Computed values

With r²SCAN, we obtain for SrAuAl (P4/nmm) a 5d orbital population per Au atom (occupied states) of 9.7, a barycentre of the filled part of the Au 5d band referenced to the Fermi energy of -5.19 eV, a 3p orbital population per Al atom (occupied states) of 2.6 and a barycentre of the filled part of the Al 3p band referenced to the Fermi energy of -3.05 eV.
With r²SCAN, we obtain for La<sub>2</sub>S<sub>6</sub>ScY (P2<sub>1</sub>/c, #14) a 5d orbital population per La atom (occupied states) of 1.7, a 4f orbital population per La atom (occupied states) of 0.2, a centre of gravity of the occupied La 4f states with respect to the top of the valence band of -1.40 eV, a 4d orbital population per Y atom (occupied states) of 1.8, a 3d orbital population per Sc atom (occupied states) of 1.6 and a 3p orbital population per S atom (occupied states) of 4.8.
Calculations on BaPtAuSn2 (P4/nmm) with r²SCAN yield a 5p orbital population per Ba atom (occupied states) of 6.0, a barycentre of the filled part of the Ba 5p band referenced to the Fermi energy of -13.47 eV, a 5d orbital population per Pt atom (occupied states) of 9.1, a barycentre of the filled part of the Pt 5d band referenced to the Fermi energy of -3.39 eV, a 5d orbital population per Au atom (occupied states) of 9.7 and a barycentre of the filled part of the Au 5d band referenced to the Fermi energy of -4.64 eV.
Calculations on EuPPd (P6<sub>3</sub>/mmc, #194) with r²SCAN yield a 5d orbital population per Eu atom (occupied states) of 1.6, a 4f orbital population per Eu atom (occupied states) of 6.7, a barycentre of the filled part of the Eu 4f band referenced to the Fermi energy of -0.34 eV, a 4d orbital population per Pd atom (occupied states) of 9.2, a barycentre of the filled part of the Pd 4d band referenced to the Fermi energy of -3.32 eV and a 3p orbital population per P atom (occupied states) of 3.8.
With r²SCAN+rVV10, we obtain for Sr2RhN (P4/mmm) a 4d orbital population per Rh atom (occupied states) of 8.1, a barycentre of the filled part of the Rh 4d band referenced to the Fermi energy of -2.75 eV, a 2p orbital population per N atom (occupied states) of 4.3 and a barycentre of the filled part of the N 2p band referenced to the Fermi energy of -4.43 eV.
Calculations on IrLaNiPSn (P4/nmm, #129) with r²SCAN yield a 3p orbital population per P atom (occupied states) of 3.5 and a barycentre of the filled part of the P 3p band referenced to the Fermi energy of -5.15 eV.
With r²SCAN+rVV10, we obtain for Bi<sub>2</sub>CaK<sub>2</sub>Zn (Ibam, #72) a 3p orbital population per K atom (occupied states) of 6.0, a centre of gravity of the occupied K 3p states with respect to the top of the valence band of -14.68 eV, a 3d orbital population per Zn atom (occupied states) of 10, a centre of gravity of the occupied Zn 3d states with respect to the top of the valence band of -6.71 eV, a 6s orbital population per Bi atom (occupied states) of 1.8 and a centre of gravity of the occupied Bi 6s states with respect to the top of the valence band of -9.91 eV.
With r²SCAN, we obtain for KRu4O8 (I4/m) a 3p orbital population per K atom (occupied states) of 6.0, a barycentre of the filled part of the K 3p band referenced to the Fermi energy of -13.77 eV, a 4d orbital population per Ru atom (occupied states) of 6.0, a barycentre of the filled part of the Ru 4d band referenced to the Fermi energy of -3.34 eV, a 2p orbital population per O atom (occupied states) of 4.8 and a barycentre of the filled part of the O 2p band referenced to the Fermi energy of -5.03 eV.
Calculations on Sc2Br2Cl (C2/m) with r²SCAN+rVV10 yield a 3d orbital population per Sc atom (occupied states) of 1.7, a centre of gravity of the occupied Sc 3d states with respect to the top of the valence band of -2.05 eV, a 4p orbital population per Br atom (occupied states) of 5.4, a centre of gravity of the occupied Br 4p states with respect to the top of the valence band of -4.55 eV, a 3p orbital population per Cl atom (occupied states) of 5.4 and a centre of gravity of the occupied Cl 3p states with respect to the top of the valence band of -5.80 eV.
Calculations on CaHSbZn (P3m1, #156) with r²SCAN yield a 1s orbital population per H atom (occupied states) of 1.6 and a centre of gravity of the occupied H 1s states with respect to the top of the valence band of -4.56 eV.
With r²SCAN, we obtain for CEu<sub>2</sub>O<sub>7</sub>V (P-1, #2) a 2p orbital population per C atom (occupied states) of 1.4, a barycentre of the filled part of the C 2p band referenced to the Fermi energy of -7.63 eV, a 2p orbital population per O atom (occupied states) of 4.7 and a barycentre of the filled part of the O 2p band referenced to the Fermi energy of -4.56 eV.
Calculations on Au<sub>3</sub>GaIn<sub>2</sub> (C2/c, #15) with r²SCAN yield a 4s orbital population per Ga atom (occupied states) of 1.5, a barycentre of the filled part of the Ga 4s band referenced to the Fermi energy of -6.19 eV, a 4p orbital population per Ga atom (occupied states) of 2.1 and a barycentre of the filled part of the Ga 4p band referenced to the Fermi energy of -4.00 eV.
Calculations on Cl<sub>8</sub>RbSn<sub>2</sub>Ti (P-1, #2) with r²SCAN+U+rVV10 yield a 5p orbital population per Sn atom (occupied states) of 1.3, a 3p orbital population per Cl atom (occupied states) of 5.5 and a centre of gravity of the occupied Cl 3p states with respect to the top of the valence band of -3.14 eV.
With r²SCAN+rVV10, we obtain for In2AlAsSe3 (Cm) a 4p orbital population per As atom (occupied states) of 3.8, a centre of gravity of the occupied As 4p states with respect to the top of the valence band of -2.87 eV, a 4p orbital population per Se atom (occupied states) of 4.5 and a centre of gravity of the occupied Se 4p states with respect to the top of the valence band of -2.74 eV.
With r²SCAN, we obtain for CuScY<sub>2</sub> (Pnma, #62) a 4d orbital population per Y atom (occupied states) of 2.2, a barycentre of the filled part of the Y 4d band referenced to the Fermi energy of -1.26 eV, a 3d orbital population per Sc atom (occupied states) of 1.7, a barycentre of the filled part of the Sc 3d band referenced to the Fermi energy of -1.01 eV, a 3d orbital population per Cu atom (occupied states) of 9.6 and a barycentre of the filled part of the Cu 3d band referenced to the Fermi energy of -3.39 eV.
With r²SCAN, we obtain for Co<sub>3</sub>Y<sub>2</sub> (Cmce, #64) a 4d orbital population per Y atom (occupied states) of 2.2, a barycentre of the filled part of the Y 4d band referenced to the Fermi energy of -2.09 eV, a 3d orbital population per Co atom (occupied states) of 7.8 and a barycentre of the filled part of the Co 3d band referenced to the Fermi energy of -2.32 eV.
Calculations on KHg(OCN)3 (Pnma) with r²SCAN yield a 2p orbital population per O atom (occupied states) of 4.6, a centre of gravity of the occupied O 2p states with respect to the top of the valence band of -4.40 eV, a 2p orbital population per N atom (occupied states) of 4.0 and a centre of gravity of the occupied N 2p states with respect to the top of the valence band of -2.82 eV.
With r²SCAN, we obtain for CeO<sub>10</sub>Pa<sub>4</sub> (I4/mmm, #139) a 5d orbital population per Ce atom (occupied states) of 1.2, a barycentre of the filled part of the Ce 5d band referenced to the Fermi energy of -6.12 eV, a 4f orbital population per Ce atom (occupied states) of 1.2, a barycentre of the filled part of the Ce 4f band referenced to the Fermi energy of -1.11 eV, a 6d orbital population per Pa atom (occupied states) of 1.4 and a barycentre of the filled part of the Pa 6d band referenced to the Fermi energy of -6.91 eV.
With r²SCAN+U, we obtain for InNp<sub>3</sub>O<sub>12</sub>Rb<sub>2</sub> (C2/m, #12) a 6d orbital population per Np atom (occupied states) of 1.7, a centre of gravity of the occupied Np 6d states with respect to the top of the valence band of -3.18 eV, a 5f orbital population per Np atom (occupied states) of 3.5, a centre of gravity of the occupied Np 5f states with respect to the top of the valence band of -1.58 eV, a 2p orbital population per O atom (occupied states) of 4.5 and a centre of gravity of the occupied O 2p states with respect to the top of the valence band of -2.10 eV.
With r²SCAN, we obtain for VRh4Ge2 (R-3m) a 3d orbital population per V atom (occupied states) of 3.7, a barycentre of the filled part of the V 3d band referenced to the Fermi energy of -2.61 eV, a 4d orbital population per Rh atom (occupied states) of 8.4, a barycentre of the filled part of the Rh 4d band referenced to the Fermi energy of -3.16 eV, a 4s orbital population per Ge atom (occupied states) of 1.4 and a barycentre of the filled part of the Ge 4s band referenced to the Fermi energy of -9.90 eV.
With r²SCAN+U, we obtain for Co<sub>3</sub>(PO<sub>4</sub>)<sub>2</sub>·H<sub>2</sub>O (P2<sub>1</sub>/c, #14) a 2p orbital population per O atom (occupied states) of 5.1 and a centre of gravity of the occupied O 2p states with respect to the top of the valence band of -3.93 eV.
With r²SCAN+U+rVV10, we obtain for Br<sub>8</sub>Co<sub>2</sub>CsSb (R-3, #148) a 5p orbital population per Cs atom (occupied states) of 6.0, a centre of gravity of the occupied Cs 5p states with respect to the top of the valence band of -6.82 eV, a 3d orbital population per Co atom (occupied states) of 7.3, a centre of gravity of the occupied Co 3d states with respect to the top of the valence band of -3.48 eV, a 5s orbital population per Sb atom (occupied states) of 2.0 and a centre of gravity of the occupied Sb 5s states with respect to the top of the valence band of -7.74 eV.
With r²SCAN, we obtain for La<sub>4</sub>NS<sub>3</sub> (Cmmm, #65) a 3p orbital population per S atom (occupied states) of 4.5 and a barycentre of the filled part of the S 3p band referenced to the Fermi energy of -4.45 eV.
Calculations on AlFeSc<sub>2</sub> (P4/mmm, #123) with r²SCAN yield a 3d orbital population per Sc atom (occupied states) of 1.9, a barycentre of the filled part of the Sc 3d band referenced to the Fermi energy of -1.53 eV, a 3d orbital population per Fe atom (occupied states) of 6.8, a barycentre of the filled part of the Fe 3d band referenced to the Fermi energy of -1.91 eV, a 3p orbital population per Al atom (occupied states) of 2.5 and a barycentre of the filled part of the Al 3p band referenced to the Fermi energy of -2.22 eV.